Calculated properties

formula & functional & remark & valence band discontinuity ΔE$_{v}$ (positive if higher in the film) [eV] & conduction band discontinuity ΔE$_{c}$ (positive if higher in the film) [eV] \\
\hline
F-43m CuCl(100) on I-42d ZnSiAs2(100), fit 3 & HSE06 & this method missed its lab check & 0.28 & 0.94 \\
ZnSnAs$_{2}$(100)/ZnSnP$_{2}$(100) junction, fit 2 & r2SCAN+rVV10 with HSE06 band edges & not checked against measurements & 0.48 & -0.59 \\
Fm-3m RbI(100) on Pmc21 AlInN2(010) [wurtzite (10-10)] & r2SCAN+rVV10 with HSE06 band edges & - & -1.15 & 0.94 \\
Nb$_{2}$O$_{5}$(100)/AlSb(110) junction & r2SCAN+rVV10 with HSE06 band edges & - & -3.40 & -0.85 \\
SrTiO$_{3}$(110)/LaFeO$_{3}$(100) junction & r2SCAN+rVV10 with HSE06 band edges & - & -0.61 & -0.93 \\
Ga$_{2}$AsP(112) [zincblende (110)]/AlInP$_{2}$(100) [zincblende (110)] junction, fit 4 & r2SCAN+rVV10 with HSE06 band edges & not checked against measurements & 0.51 & 0.08 \\
PdS$_{2}$(001)/Ca$_{3}$WO$_{6}$(001) junction & r2SCAN+rVV10 with HSE06 band edges & - & 1.70 & -2.01 \\
KAgO(110)/La$_{3}$TaO$_{7}$(110) junction & r2SCAN+rVV10 with HSE06 band edges & - & 0.12 & -1.85 \\